Formula & Symmetry & Case & Method & Result \\
\hline
Zn$_{2}$InGaO$_{5}$ & P6$_{3}$/mmc & carriers: holes & HSE06 with spin-orbit coupling where it matters, averaged at 300 K, over all directions & average effective mass of holes with the HSE06 hybrid functional 3.92 m_e \\
Ba2CdAs2 & Cmc21 & - & r2SCAN & r2SCAN electronic dielectric constant 9.44 \\
ungemachite (K$_{3}$Na$_{8}$Fe(NO$_{3}$)$_{2}$(SO$_{4}$)$_{6}$·6H$_{2}$O) & - & - & r2SCAN+U+rVV10 & enthalpy of formation -1.61 eV per atom \\
CdGa6Te10 & C2 & - & G0W0 with spin-orbit coupling & calculated electronic band gap 1.52 eV \\